At the DD-r2SCAN level, an interstitial silver atom in α-quartz SiO2 (in its lowest form at each charge) (remark: a doubtful state; not checked against measurements) shows a relaxation volume (charge state -1, electron reservoir at the VBM) of 47.9 Å³, a relaxation volume for q = -1, E_F at the CBM of 27.3 Å³, a dΔE_f/dε for (001) in-plane biaxial strain (positive in tension), q = -1, ε_F = 0 at the VBM of -199 meV/%, a rate of change of the formation energy with uniaxial-stress tensile strain along [100], q = -1, Fermi energy at the valence band edge, lowest value over orientations of -125 meV/% and a formation energy change per unit tensile strain under [100] uniaxial stress, highest value over orientations, q = -1, E_F at the valence band maximum of -22 meV/%.
At the LDA on r2SCAN+rVV10 geometries level, a free-standing (001) film of 2 cation layers cut from polar orthorhombic (Pca21) ZrO2 (polar axis c, with 1 × (OH⁻ added on the positive face and H⁺ added on the negative face) per 27 Å² cell) (remark: not checked against measurements) shows a bulk energy difference ΔE, parent phase minus monoclinic (P21/c) phase of 40.1 meV per cation.
At the r2SCAN+rVV10 level, clean anatase TiO2(101) with adsorbed MoO2Cl2 (coverage 0.86 per nm², intact) (remark: not checked against measurements; partly dissociated, with a bond stretched by over 18%) shows a ΔE_ads (negative means binding) of -1.69 eV.
At the r2SCAN-D4//ωB97X-D3(BJ) level, the gas-phase dissociative electron attachment e⁻ + ZnH(tBu) → ZnH⁻ + tBu (remark: not checked against measurements) shows an E_th (thermochemical, 0 K) of 1.52 eV.
According to GGA-PBEsol, perovskite-structured SrGeO3 (stress-free, space group I4/mcm, pseudocubic axes a ≤ b ≤ c, single domain at 0 K and fixed strain) (remark: not checked against measurements; its symmetry isn't settled; the gap is narrow, which makes responses unsure) has a secant permittivity along c between ±1 MV/cm of 23.4, a P_c(E_c = 1 MV/cm) − P_c(0) for a field along c of 1.98 μC/cm2 and a stored energy density U under an electric field of 1 MV/cm along c of 0.99 J/cm³.
At the r2SCAN+rVV10 on r2SCAN geometries level, an isolated Cu atom dissolved in a-SiOₓ of composition x = 1.75 (charge +2, Fermi level at mid-gap, mean over cells' lowest sites) (remark: not checked against measurements; the glass is a bond-switching model; charge or spin leaves the guest in some cells) shows a formation energy in the Cu-rich limit (bulk Cu reference) of 5.76 eV and an insertion energy relative to an isolated Cu atom of 1.62 eV.
According to HISS, manganese replacing hafnium in baddeleyite-type HfO2 (net spin 4 μB at charge -1 and 5 μB at charge -2) (remark: this method missed its lab check) has a (1-/2-) level relative to the valence band maximum of 3.21 eV and a (1-/2-) level's depth below the conduction band minimum of 3.37 eV.
According to scalar-relativistic Hartree-Fock, an isolated system of one neutral sodium atom and one neutral calcium atom (lowest electronic state found, relative to the separate atoms) (remark: not checked against measurements) has a potential energy of interaction with the atoms 0.4 Å apart of 1045.5 eV, a potential energy of interaction with the atoms 0.45 Å apart of 767.6 eV, a potential energy of interaction with the atoms 0.5 Å apart of 562.7 eV, a potential energy of interaction with the atoms 0.6 Å apart of 319.1 eV, a potential energy of interaction with the atoms 0.7 Å apart of 195.8 eV and a potential energy of interaction with the atoms 0.8 Å apart of 129.4 eV.